DFT results

r2SCAN+rVV10 and r2SCAN predicts that Cd2ZnTe2Se in Cmc21 has a band center of the strongest IR absorption of 168 1/cm, a maximum IR mode intensity of 203 km/mol, a total infrared intensity of 848 km/mol and a highest polar LO phonon frequency of 223 1/cm.
r2SCAN+rVV10 and r2SCAN predicts that orthorhombic K2PdAs2 in Cmcm has a band center of the strongest IR absorption of 283 1/cm, a maximum IR mode intensity of 73.5 km/mol, a total infrared intensity of 447 km/mol and a highest polar LO phonon frequency of 291 1/cm.
r2SCAN and PBEsol+U gives BiRuO4 in Cmcm a band center of the strongest IR absorption of 219 1/cm, a maximum IR mode intensity of 4445 km/mol, a total infrared intensity of 16726 km/mol and a highest polar LO phonon frequency of 840 1/cm.
r2SCAN meta-GGA gives Ga2TiO5 in P21 a band center of the strongest IR absorption of 529 1/cm, a maximum IR mode intensity of 1299 km/mol, a total infrared intensity of 8213 km/mol and a highest polar LO phonon frequency of 873 1/cm.
r2SCAN meta-GGA gives BaSeO3 in Pnma a band center of the strongest IR absorption of 708 1/cm, a maximum IR mode intensity of 633 km/mol, a total infrared intensity of 2181 km/mol and a highest polar LO phonon frequency of 812 1/cm.
r2SCAN meta-GGA gives RbGeIO6 in P312 a band center of the strongest IR absorption of 535 1/cm, a maximum IR mode intensity of 2226 km/mol, a total infrared intensity of 4453 km/mol and a highest polar LO phonon frequency of 746 1/cm.
r2SCAN and HSE06 predicts that orthorhombic Cu2Sc2O5 in Pna2_1 has a band center of the strongest IR absorption of 436 1/cm, a maximum IR mode intensity of 1820 km/mol, a total infrared intensity of 7523 km/mol and a highest polar LO phonon frequency of 698 1/cm.
r2SCAN+rVV10 and r2SCAN predicts that tetragonal Zn2SnSe4 in I-42m has a band center of the strongest IR absorption of 203 1/cm, a maximum IR mode intensity of 545 km/mol, a total infrared intensity of 1121 km/mol and a highest polar LO phonon frequency of 250 1/cm.
r2SCAN meta-GGA predicts that Li2NbO3 in C2/m has a band center of the strongest IR absorption of 254 1/cm, a maximum IR mode intensity of 540 km/mol, a total infrared intensity of 4857 km/mol and a highest polar LO phonon frequency of 763 1/cm.
r2SCAN+rVV10 and r2SCAN gives triclinic C6H6CdN4O4 in P-1 a band center of the strongest IR absorption of 3237 1/cm, a maximum IR mode intensity of 2146 km/mol, a total infrared intensity of 10041 km/mol and a highest polar LO phonon frequency of 3675 1/cm.
r2SCAN meta-GGA predicts that orthorhombic SrTiSi2O7 in Cmcm has a band center of the strongest IR absorption of 951 1/cm, a maximum IR mode intensity of 2172 km/mol, a total infrared intensity of 8894 km/mol and a highest polar LO phonon frequency of 1304 1/cm.
r2SCAN+U and HSE06 gives rhombohedral MnZr(BO3)2 in R-3 a band center of the strongest IR absorption of 1211 1/cm, a maximum IR mode intensity of 6255 km/mol, a total infrared intensity of 10782 km/mol and a highest polar LO phonon frequency of 1392 1/cm.
r2SCAN meta-GGA predicts that monoclinic SrB2S4 in P2_1/c has a band center of the strongest IR absorption of 585 1/cm, a maximum IR mode intensity of 682 km/mol, a total infrared intensity of 2673 km/mol and a highest polar LO phonon frequency of 791 1/cm.
r2SCAN meta-GGA gives monoclinic AgZrO(PO4) in C2/c a band center of the strongest IR absorption of 441 1/cm, a maximum IR mode intensity of 1825 km/mol, a total infrared intensity of 9017 km/mol and a highest polar LO phonon frequency of 1115 1/cm.
r2SCAN+U and HSE06 gives Ba2NdMoO6 in P-1 a band center of the strongest IR absorption of 516 1/cm, a maximum IR mode intensity of 2401 km/mol, a total infrared intensity of 13356 km/mol and a highest polar LO phonon frequency of 733 1/cm.
r2SCAN meta-GGA predicts that Aurivillius-phase lead bismuth niobate in Cmc2_1 has a band center of the strongest IR absorption of 552 1/cm, a maximum IR mode intensity of 2948 km/mol, a total infrared intensity of 23441 km/mol and a highest polar LO phonon frequency of 883 1/cm.
r2SCAN meta-GGA predicts that monoclinic SrYAgS3 in P2_1/m has a band center of the strongest IR absorption of 178 1/cm, a maximum IR mode intensity of 625 km/mol, a total infrared intensity of 2280 km/mol and a highest polar LO phonon frequency of 308 1/cm.
r2SCAN meta-GGA predicts that monoclinic KLYF in P2_1/c has a band center of the strongest IR absorption of 340 1/cm, a maximum IR mode intensity of 338 km/mol, a total infrared intensity of 2060 km/mol and a highest polar LO phonon frequency of 576 1/cm.
r2SCAN+U and HSE06 gives monoclinic BiCo2F9 in C2 a band center of the strongest IR absorption of 449 1/cm, a maximum IR mode intensity of 852 km/mol, a total infrared intensity of 5641 km/mol and a highest polar LO phonon frequency of 647 1/cm.
r2SCAN meta-GGA gives orthorhombic LiZn(CO3)(OH) in Pmn2_1 a band center of the strongest IR absorption of 1466 1/cm, a maximum IR mode intensity of 1438 km/mol, a total infrared intensity of 5277 km/mol and a highest polar LO phonon frequency of 3512 1/cm.
Experiment gives BN (cubic, F-43m) a zone-centre LO phonon of 1305 cm⁻¹ (zero-pressure intercept of linear pressure fit, Raman spectroscopy). r2SCAN meta-GGA gives w-boron nitride a band center of the strongest IR absorption of 1057 1/cm, a maximum IR mode intensity of 1180 km/mol, a total infrared intensity of 1833 km/mol and a highest polar LO phonon frequency of 1300 1/cm.
r2SCAN and HSE06 predicts that BaCu4TiO(PO4)4 in P4212 has a band center of the strongest IR absorption of 1027 1/cm, a maximum IR mode intensity of 6280 km/mol, a total infrared intensity of 21195 km/mol and a highest polar LO phonon frequency of 1189 1/cm.
r2SCAN meta-GGA predicts that monoclinic Li2SeO4·H2O in P2_1 has a band center of the strongest IR absorption of 3643 1/cm, a maximum IR mode intensity of 667 km/mol, a total infrared intensity of 5019 km/mol and a highest polar LO phonon frequency of 3676 1/cm.
r2SCAN+rVV10 and r2SCAN gives RuBi4Br2 in C2/m a band center of the strongest IR absorption of 184 1/cm, a maximum IR mode intensity of 672 km/mol, a total infrared intensity of 1346 km/mol and a highest polar LO phonon frequency of 219 1/cm.
r2SCAN meta-GGA gives triclinic MgMo3S4 in P-1 a band center of the strongest IR absorption of 429 1/cm, a maximum IR mode intensity of 442 km/mol, a total infrared intensity of 2323 km/mol and a highest polar LO phonon frequency of 446 1/cm.
r2SCAN+U and HSE06 gives NiGeIrO6 in P-31c a band center of the strongest IR absorption of 529 1/cm, a maximum IR mode intensity of 4671 km/mol, a total infrared intensity of 9232 km/mol and a highest polar LO phonon frequency of 706 1/cm.
r2SCAN and HSE06 predicts that Ag3F8 in P21/c has a band center of the strongest IR absorption of 559 1/cm, a maximum IR mode intensity of 758 km/mol, a total infrared intensity of 2106 km/mol and a highest polar LO phonon frequency of 620 1/cm.
r2SCAN+rVV10 and r2SCAN predicts that monoclinic tin selenohypodiphosphate in P2_1/c has a band center of the strongest IR absorption of 421 1/cm, a maximum IR mode intensity of 456 km/mol, a total infrared intensity of 2896 km/mol and a highest polar LO phonon frequency of 459 1/cm.
r2SCAN meta-GGA predicts that orthorhombic ZnGaAlO4 in Imma has a band center of the strongest IR absorption of 458 1/cm, a maximum IR mode intensity of 1283 km/mol, a total infrared intensity of 4630 km/mol and a highest polar LO phonon frequency of 759 1/cm.
r2SCAN meta-GGA gives orthorhombic UTiNb2O10 in Fddd a band center of the strongest IR absorption of 750 1/cm, a maximum IR mode intensity of 3897 km/mol, a total infrared intensity of 26233 km/mol and a highest polar LO phonon frequency of 1014 1/cm.
r2SCAN+U+rVV10 and HSE06 predicts that Cs2WBr6 in Fm-3m has a band center of the strongest IR absorption of 209 1/cm, a maximum IR mode intensity of 438 km/mol, a total infrared intensity of 578 km/mol and a highest polar LO phonon frequency of 225 1/cm.
r2SCAN+U and HSE06 predicts that triclinic Mn3TeO8 in P1 has a band center of the strongest IR absorption of 511 1/cm, a maximum IR mode intensity of 1475 km/mol, a total infrared intensity of 11694 km/mol and a highest polar LO phonon frequency of 785 1/cm.